monoclinic SrPb$_{2}$I$_{2}$Br$_{4}$ (space group No. 6) by r2SCAN+rVV10 → electron effective mass 0.48 m0
orthorhombic diphosphorus trisulfide (P$_{2}$S$_{3}$) (space group No. 31), nanosheet, 3L by LDA → CBM depth below vacuum 3.78 eV
Y2FeAl2Ga4 (space group I4/mmm) by PBEsol → calculated E$_{gap}$ 0.00 eV
monoclinic TiPdAu$_{6}$ (space group No. 12) by r2SCAN → density of electronic states g(E) within roughly 0.4 eV on either side of the Fermi level 0.550 states/eV per atom
cubic VMnFeGa (space group No. 216), (110) facet, 8.0 Å thick film by r2SCAN (remark: doubtful) → surface formation energy 1.73 J/m^2
InSbTe3 (space group P2/m), sheet, 1 layer by r2SCAN+D3(BJ) → cleavage energy 0.33 J/m^2
monoclinic Ca$_{3}$Pt$_{8}$In (space group No. 8), Sc-on-Ca substitution ($\mathrm{Sc_{Ca}}$) (next to 4 Ca and 12 Pt), substitution level 1/9 by r2SCAN → substitution energy E$_{sub}$ 0.25 eV
HfPd4Au4 (space group I4/mmm) by vdW-DF3-opt2 (remark: doubtful: it includes the strain energy of another functional's geometry) → ΔH$_{f}$ -0.45 eV/atom
O1-nickel dioxide (space group No. 164), Zn-on-Ni substitution ($\mathrm{Zn_{Ni}}$), Zn doping level: 16.7% by SCAN+rVV10 → net spin magnetisation per cell 2 μB, maximum local spin moment 0.285 μB
wurtz-kesterite Li$_{2}$ZnSnS$_{4}$, Au-on-Zn substitution ($\mathrm{Au_{Zn}}$), Au doping level: 12.5% by r2SCAN+rVV10 → net spin magnetisation per cell 1 μB, maximum local spin moment 0.261 μB
monoclinic Cu$_{2}$CdSiS$_{2}$Se$_{2}$ (space group No. 5), As-on-S substitution ($\mathrm{As_{S}}$), substitution level 1/8 by r2SCAN → calculated max. energy gap near E$_{F}$ 0.855 eV, calculated E$_{LUMO}$ − E$_{HOMO}$ 0.000 eV
orthorhombic SrPtSb$_{2}$ (space group No. 63) by PET-OMat-S (machine-learned potential) → largest normal-mode wavenumber at the simulation cell's Brillouin-zone center 167.5 cm^-1